DFT-PBEsol gives monoclinic O8 Sn1 Ta2 Ti1 (P2/m, no. 10) (pressure: 7.5 GPa) a net moment of 0.08 μB per atom.
DFT-PBEsol predicts that monoclinic Ba1 Fe1 La1 O6 Sn1 (Pc, no. 7) (ferromagnetic (001) sheets with alternating magnetization) has a net moment of 0.00 μB per atom.
DFT-r2SCAN gives trigonal Co7 Cu1 Ni2 (P3m1, no. 156) (-2.4% [0001] uniaxial strain) a net moment of 1.39 μB per atom.
DFT-HSE06 gives orthorhombic Fe1 Ge1 O3 (Cmcm, no. 63) a net moment of 0.80 μB per atom.
DFT-HSE06 predicts that hexagonal Mg1 Mn5 Se6 (P-62m, no. 189) has a net moment of 2.08 μB per atom.
WC predicts that cubic Co1 Fe1 In1 Ti1 (F-43m, no. 216) (in the unit cell of TiFeCoAl) has a net moment of 0.00 μB per atom.
DFT-PBEsol predicts that monoclinic Cr1 Mg2 N4 Ta1 (P2/m, no. 10) (+1.5% [100] uniaxial strain) has a net moment of 0.00 μB per atom.
DFT-r2SCAN predicts that tetragonal Cr1 Ga3 (I4/mmm, no. 139) (in the unit cell of CrAl3) has a net moment of 0.66 μB per atom.
DFT (LDA) predicts that rhombohedral Co3 Sr1 (R-3m, no. 166) has a net moment of 0.96 μB per atom.
DFT-HSE06 gives orthorhombic Co6 Ir1 Ni5 (Cmmm, no. 65) (+3% [001] uniaxial strain) a net moment of 1.37 μB per atom.
DFT-PBEsol gives trigonal Co4 Mo3 Sn2 (P-3m1, no. 164) (strained +3.38% in shear between [1-100] and [0001]) a net moment of 0.56 μB per atom.
GAM gives orthorhombic Ca1 Fe1 O1 Te1 (Cmcm, no. 63) a net moment of 0.00 μB per atom.
TM predicts that hexagonal As1 Fe1 Ir1 (P-62m, no. 189) (in the unit cell of FeCoAs) has a net moment of 0.69 μB per atom.
v2-sregTM predicts that cubic Co1 Fe1 Ga1 V1 (F-43m, no. 216) has a net moment of 0.25 μB per atom.
DFT-r2SCAN predicts that Mn3P (Cmcm) (remark: not the ground state) has a net moment of 2.21 μB per atom.
TM gives FePt2Ni (I4/mmm) a net moment of 1.12 μB per atom.
DFT-PBEsol predicts that MnCo3Ga2 (P-3m1) (+2.4% uniaxial strain along [1-100], other dimensions held) has a net moment of 0.73 μB per atom.
revTPSS predicts that cubic Co1 Cu1 Ni1 Ti1 (F-43m, no. 216) (in the unit cell of TiCoCuAl) has a net moment of 0.24 μB per atom.
DFT-HSE06 gives MnHgI2 (C2/m) a net moment of 0.00 μB per atom.
rMS-RPBEl predicts that monoclinic Cr1 Pd2 (P21/m, no. 11) (+2.4% isotropic strain within the (001) plane) has a net moment of 0.00 μB per atom.
DFT-HSE06 predicts that L12 Fe3Ga (under uniaxial strain of +2% in the [110] direction, other dimensions fixed) has a net moment of 2.01 μB per atom.
DFT-PBEsol predicts that VZn3 (P63/mmc) (on the lattice of VAu3) has a net moment of 0.00 μB per atom.
BEEF-vdW predicts that MgCuZn2O4 (I-42m) (at 2 GPa) has a net moment of 0.12 μB per atom.
SOGGA gives Fe3Ir4 (I4/mmm) a net moment of 0.95 μB per atom.
PBEsol+SOC predicts that cubic Eu1 Po1 (Fm-3m, no. 225) has a net moment of 3.47 μB per atom.
DFT-HSE06 gives monoclinic Cu1 Li2 Ni1 O4 (P2/m, no. 10) a net moment of 0.37 μB per atom.
SCAN+rVV10 gives AuCuFe2O4 (P-6m2) (+1.2% biaxial strain in the (0001) plane) a net moment of 1.24 μB per atom.
HSE06+D3(BJ) predicts that OsP6O12 (R-3) has a net moment of 0.11 μB per atom.
WC predicts that cubic perovskite CaVO3 (in the unit cell of SrVO3) (remark: doubtful: the k-mesh, or the interpolation on it, may be too coarse) has a net moment of 0.07 μB per atom.
DFT-PBEsol gives tetragonal In1 Pd6 V1 (P4/mmm, no. 123) (pressure: 10 GPa) a net moment of 0.01 μB per atom.
DFT-r2SCAN predicts that tetragonal Co8 Cr1 (I4/mmm, no. 139) (remark: doubtful) has a net moment of 1.42 μB per atom.
mTASK gives cubic O6 Ru1 Sr2 Zr1 (Fm-3m, no. 225) a net moment of 0.20 μB per atom.